{"compound": "RuPdNi2Ge2", "space_group": "P4mm", "method": "MACE-MPA-0 (machine-learned potential)", "remark": "without LO-TO splitting", "highest phonon wavenumber at q = 0 (without LO–TO splitting) [cm⁻¹]": 257}
{"compound": "SrBiBO4", "space_group": "No. 12", "system": "at the lattice parameters of BaBiBO4", "method": "DFT (r2SCAN)", "εs": 21.5}
{"compound": "BiAsTe3", "space_group": "No. 8", "method": "DFT (LDA)", "E_form [eV atom⁻¹]": -0.07}
{"compound": "Cu3Al intermetallic", "space_group": "No. 139", "method": "HSE12", "remark": "without LO-TO splitting", "highest phonon wavenumber at q = 0 (without LO–TO splitting) [cm⁻¹]": 277}
{"compound": "WCo3Al2 intermetallic", "space_group": "No. 123", "system": "ε_biax = +1.5% in the (001) plane", "method": "AM05", "electronic density of states near the Fermi level (within about 0.2 eV) [states/eV per atom]": 0.511, "strain energy per atom [meV atom⁻¹]": 6.540, "average in-plane normal stress (+ tensile, − compressive) [GPa]": 5.938}
{"compound": "CuZnIn2 intermetallic", "space_group": "No. 194", "method": "hybrid DFT (HSE06)", "calculated electronic band gap [eV]": 0.00}
{"compound": "IrNiCu intermetallic", "space_group": "No. 107", "system": "at 5 GPa", "method": "hybrid DFT (HSE06)", "mean atomic volume [A^3/atom]": 12.0}
{"compound": "Au2InPd2Sb", "space_group": "P-4m2", "method": "DFT (r2SCAN)", "ρ_calc [g/cm^3]": 11.26, "mean nearest-neighbor separation [angstrom]": 2.765, "length of lattice vector a [angstrom]": 3.872, "c [angstrom]": 8.298, "⟨d⟩ from the Pd site to its 4 NNs [angstrom]": 2.738}
{"compound": "BaPtCu intermetallic", "space_group": "No. 187", "system": "at the lattice parameters of BaPtZn", "method": "DFT (LDA)", "calculated electronic band gap [eV]": 0.00}
{"compound": "hafnium zirconium niobium telluride (HfZrNbTe6)", "space_group": "No. 156", "system": "ε_biax = +1.6% in the (0001) plane", "method": "HSE03", "calculated electronic band gap [eV]": 0.00}
{"compound": "Hg2PtCu3 intermetallic", "space_group": "No. 164", "method": "DFT-PBEsol", "mean atomic volume [A^3/atom]": 14.7}
{"compound": "BaNiGa2 intermetallic", "space_group": "No. 166", "system": "at the lattice parameters of BaIrGa2", "method": "DFT-PBEsol", "electronic density of states near the Fermi level (within about 0.2 eV) [states/eV per atom]": 0.792, "average vF [10⁵ m/s]": 4.115, "ħω_p (directional average) [eV]": 4.472, "in-plane Drude plasma frequency [eV]": 5.089, "intraband plasma frequency ωp (E ∥ c) [eV]": 2.867, "bulk resistivity × MFP, directional mean [10⁻¹⁶ Ω m²]": 12.72}
{"compound": "TiCr2 intermetallic", "space_group": "No. 227", "system": "-0.5% uniaxial strain parallel to [111]", "method": "DFT-PBEsol", "electronic density of states near the Fermi level (within about 0.2 eV) [states/eV per atom]": 0.539, "strain energy per atom [meV atom⁻¹]": 0.214, "σ (uniaxial, tension positive) [GPa]": -1.076}
{"compound": "rhodium antimonide (Rh5Sb3)", "space_group": "No. 65", "method": "DFT-PBEsol", "compression modulus [GPa]": 184}
{"compound": "MgAg2SiTe4", "space_group": "No. 82", "method": "DFT-PBEsol", "mean atomic volume [A^3/atom]": 30.3}
{"compound": "Cu2Al3 intermetallic", "space_group": "No. 164", "system": "+2% uniaxial strain parallel to [11-20]", "method": "TM", "electronic density of states near the Fermi level (within about 0.2 eV) [states/eV per atom]": 0.247, "strain energy per atom [meV atom⁻¹]": 1.762, "σ (uniaxial, tension positive) [GPa]": 2.515}